Simulation summary

Pd4Zn3Ag2 (space group Immm), on the lattice of Pd4Cd3Ag2 by DFT (r2SCAN) => DOS near EF (about ±0.2 eV) 0.302 states/eV per atom
EuNiSnGe2 (space group I4mm), on the lattice of CaNiSnGe2 by rMS-RPBEl => DOS near EF (about ±0.2 eV) 0.588 states/eV per atom, spin polarization near the Fermi level 44.47 %, maximum spin magnetic moment on a single atom 6.553 Bohr magnetons
CoPtSi (space group P4/nmm) by DFT (PBEsol) => DOS near EF (about ±0.2 eV) 0.796 states/eV per atom, Hill-averaged shear modulus GH 66.64 GPa, isotropic Young's modulus in the Voigt–Reuss–Hill (VRH) scheme 183.2 GPa, C11 313.1 GPa, C12 187.7 GPa, C13 207.6 GPa
AuCu2Li (space group I-4m2), +2.4% biaxial strain in the (110) plane, other dimensions held by vdW-DF3-opt1 => DOS near EF (about ±0.2 eV) 0.268 states/eV per atom, avg. Fermi velocity vF 9.731 10⁵ m/s, energy relative to the unstrained structure 9.449 meV atom⁻¹, half-trace of the in-plane stress tensor (compression negative) 5.546 GPa
Pt2Si3 (space group P-3m1) by DFT (LDA) => DOS near EF (about ±0.2 eV) 0.448 states/eV per atom
Hg4Cu3 (space group I4/mmm) by optPBE-vdW => DOS near EF (about ±0.2 eV) 0.326 states/eV per atom
RhNi7 (space group Fm-3m), -0.8% biaxial strain in the (001) plane by DFT (r2SCAN) => DOS near EF (about ±0.2 eV) 1.197 states/eV per atom, spin polarization near the Fermi level -74.16 %, maximum spin magnetic moment on a single atom 0.876 Bohr magnetons, M_orb for the most magnetic atomic species 0.054 Bohr magnetons, energy relative to the unstrained structure 1.314 meV atom⁻¹, half-trace of the in-plane stress tensor (compression negative) -2.489 GPa
AgCu4NiBi2 (space group Pm) by DFT (LDA) => DOS near EF (about ±0.2 eV) 0.394 states/eV per atom
Ca5Ga4Pb (space group P4/mmm) by vdW-DF3-opt1 => DOS near EF (about ±0.2 eV) 0.450 states/eV per atom
Au4Ga3Pb3 (space group P3m1) by AM05 => DOS near EF (about ±0.2 eV) 0.337 states/eV per atom
MoAl5 (space group R32) by HSEsol => DOS near EF (about ±0.2 eV) 0.249 states/eV per atom, Hill-averaged shear modulus GH 99.34 GPa, isotropic Young's modulus in the Voigt–Reuss–Hill (VRH) scheme 238.8 GPa, C11 240.0 GPa, C12 55.24 GPa, C13 80.68 GPa
Ca2V2N3 (space group C2/m) by DFT (r2SCAN) => DOS near EF (about ±0.2 eV) 0.329 states/eV per atom
Hf3W (space group Immm) by DFT (r2SCAN) => DOS near EF (about ±0.2 eV) 0.891 states/eV per atom, avg. Fermi velocity vF 3.836 10⁵ m/s, Hill-averaged shear modulus GH 60.37 GPa, isotropic Young's modulus in the Voigt–Reuss–Hill (VRH) scheme 156.8 GPa, Poisson's ratio νH in the Hill approximation 0.299, polycrystalline longitudinal elastic wave velocity vl 3.798 km s⁻¹
Zr2Co2Sn (space group P4/mbm), +3% uniaxial strain along [001], other dimensions held by BEEF-vdW => DOS near EF (about ±0.2 eV) 0.959 states/eV per atom, energy relative to the unstrained structure 8.693 meV atom⁻¹, applied uniaxial stress (σ > 0 for tension) 5.194 GPa
Mg3Lu4Al (space group P4/mmm), +2.4% biaxial strain in the (001) plane by hybrid DFT (HSE06) => DOS near EF (about ±0.2 eV) 0.572 states/eV per atom, energy relative to the unstrained structure 5.741 meV atom⁻¹, half-trace of the in-plane stress tensor (compression negative) 1.557 GPa
Hf2Pt3Cu3 (space group Pmmm), at 6 GPa by hybrid DFT (HSE06) => DOS near EF (about ±0.2 eV) 0.408 states/eV per atom
Ni3Cu3Ga2 (space group Pmmm) by DFT (PBEsol) (remark: doubtful) => DOS near EF (about ±0.2 eV) 0.355 states/eV per atom
Ti4RuAu (space group P4/mmm) by hybrid DFT (HSE06) => DOS near EF (about ±0.2 eV) 0.379 states/eV per atom
Sc3Pd2GaSn3 (space group P-6), on the lattice of Sc3Pd2Al3Ga by hybrid DFT (HSE06) => DOS near EF (about ±0.2 eV) 0.217 states/eV per atom
Co3N (space group P6322), spins ferromagnetic by DFT (r2SCAN) => DOS near EF (about ±0.2 eV) 0.951 states/eV per atom, spin polarization near the Fermi level -69.14 %, maximum spin magnetic moment on a single atom 1.298 Bohr magnetons
VRh (space group Cmmm), -2.25% uniaxial strain along [010] by WC => DOS near EF (about ±0.2 eV) 0.829 states/eV per atom, avg. Fermi velocity vF 2.653 10⁵ m/s
CoNiCu (space group I4mm) by rMGGAC (remark: doubtful: the run may have ended in a false, metastable or unconverged electronic or spin state) => DOS near EF (about ±0.2 eV) 0.759 states/eV per atom, avg. Fermi velocity vF 3.562 10⁵ m/s, spin polarization near the Fermi level -58.90 %, maximum spin magnetic moment on a single atom 2.005 Bohr magnetons
Hf3Sn (space group Pm-3n) by DFT (r2SCAN) => DOS near EF (about ±0.2 eV) 1.144 states/eV per atom, Hill-averaged shear modulus GH 42.71 GPa, isotropic Young's modulus in the Voigt–Reuss–Hill (VRH) scheme 114.4 GPa, C11 232.9 GPa, C12 60.87 GPa, C44 25.63 GPa
NbNi2Al5 (space group I4/mmm) by SCAN+rVV10 => DOS near EF (about ±0.2 eV) 0.265 states/eV per atom